Cs4KCuO2Se (space group P4/mmm) / HSE06 hybrid DFT / calculated energy gap: 2.06 eV
Hf3Ru3BP2 (space group P-62m) / r2SCAN+SOC / DOS within ~0.2 eV of EF: 0.380 states/eV per atom